{"formula": "ErScNi", "sg": "Pnma", "case": "H_i center", "xc": "r²SCAN", "remark": "4f moments left out", "binding energy of a single interstitial H atom [eV]": 0.88, "effective volume of one added hydrogen atom [Å3]": 2.1, "change in total cell magnetisation on addition of one hydrogen atom [μ_B]": 0.00}
{"formula": "SrPd2As2", "sg": "I4/mmm", "case": "interstitial H", "xc": "r²SCAN", "binding energy of a single interstitial H atom [eV]": -0.87, "effective volume of one added hydrogen atom [Å3]": 4.7, "change in total cell magnetisation on addition of one hydrogen atom [μ_B]": 0.00}
{"formula": "SrSn2As2", "sg": "R-3m", "case": "H_i center", "xc": "r²SCAN", "binding energy of a single interstitial H atom [eV]": -0.87, "effective volume of one added hydrogen atom [Å3]": -0.2, "change in total cell magnetisation on addition of one hydrogen atom [μ_B]": 0.00}
{"formula": "WRu7", "sg": "P-6m2", "case": "H_i center", "xc": "r²SCAN", "binding energy of a single interstitial H atom [eV]": -0.04, "effective volume of one added hydrogen atom [Å3]": 2.1, "change in total cell magnetisation on addition of one hydrogen atom [μ_B]": 0.00}
{"formula": "zinc-blende AlSb", "case": "H_i center", "xc": "r²SCAN+rVV10", "binding energy of a single interstitial H atom [eV]": -1.52, "effective volume of one added hydrogen atom [Å3]": -2.7, "change in total cell magnetisation on addition of one hydrogen atom [μ_B]": 0.00}
{"formula": "PtGa", "sg": "P213", "case": "interstitial H", "xc": "r²SCAN", "binding energy of a single interstitial H atom [eV]": -1.06, "effective volume of one added hydrogen atom [Å3]": 4.3, "change in total cell magnetisation on addition of one hydrogen atom [μ_B]": 0.00}
{"formula": "X2-Y2SiO5", "case": "H_i center", "xc": "r²SCAN", "binding energy of a single interstitial H atom [eV]": -2.33, "effective volume of one added hydrogen atom [Å3]": 3.0, "change in total cell magnetisation on addition of one hydrogen atom [μ_B]": 1}
{"formula": "Ta3MoC4", "sg": "Pm-3m", "case": "H_i center", "xc": "r²SCAN", "binding energy of a single interstitial H atom [eV]": -1.65, "effective volume of one added hydrogen atom [Å3]": 5.1, "change in total cell magnetisation on addition of one hydrogen atom [μ_B]": 0.00}
{"formula": "Zr3Cu3Zn14", "sg": "Im-3", "case": "H_i center", "xc": "r²SCAN", "binding energy of a single interstitial H atom [eV]": -0.11, "effective volume of one added hydrogen atom [Å3]": 1.9, "change in total cell magnetisation on addition of one hydrogen atom [μ_B]": 0.00}
{"formula": "Sc2Ti5Al13", "sg": "P4/mmm", "case": "H_i center", "xc": "r²SCAN", "binding energy of a single interstitial H atom [eV]": 0.98, "effective volume of one added hydrogen atom [Å3]": -0.5, "change in total cell magnetisation on addition of one hydrogen atom [μ_B]": 1.99}
{"formula": "Pt3Cu4Be16Ge", "sg": "I-42m", "case": "H_i center", "xc": "r²SCAN", "binding energy of a single interstitial H atom [eV]": -1.28, "effective volume of one added hydrogen atom [Å3]": 4.4, "change in total cell magnetisation on addition of one hydrogen atom [μ_B]": 0.00}
{"formula": "NdPdGa", "sg": "Pnma", "case": "H_i center", "xc": "r²SCAN", "remark": "4f moments left out", "binding energy of a single interstitial H atom [eV]": 0.19, "effective volume of one added hydrogen atom [Å3]": 3.0, "change in total cell magnetisation on addition of one hydrogen atom [μ_B]": 0.00}
{"formula": "Sm5Pt2Pb", "sg": "I4/mcm", "case": "interstitial H", "xc": "r²SCAN", "remark": "4f moments left out", "binding energy of a single interstitial H atom [eV]": 1.12, "effective volume of one added hydrogen atom [Å3]": 1.4, "change in total cell magnetisation on addition of one hydrogen atom [μ_B]": -1.1}
{"formula": "CoNi12Ga2Sb", "sg": "P4/mmm", "case": "H_i center", "xc": "r²SCAN", "binding energy of a single interstitial H atom [eV]": 0.18, "effective volume of one added hydrogen atom [Å3]": 1.9, "change in total cell magnetisation on addition of one hydrogen atom [μ_B]": 0.55, "net moment loss −ΔM on addition of one H atom [μ_B]": -0.55}
{"formula": "ScNiB4", "sg": "I4/mmm", "case": "H_i center", "xc": "r²SCAN", "binding energy of a single interstitial H atom [eV]": 0.03, "effective volume of one added hydrogen atom [Å3]": 2.5, "change in total cell magnetisation on addition of one hydrogen atom [μ_B]": 0.00}
{"formula": "Mo3ReSi8", "sg": "C2/m", "case": "interstitial H", "xc": "r²SCAN", "binding energy of a single interstitial H atom [eV]": -1.81, "effective volume of one added hydrogen atom [Å3]": 3.6, "change in total cell magnetisation on addition of one hydrogen atom [μ_B]": 0.00}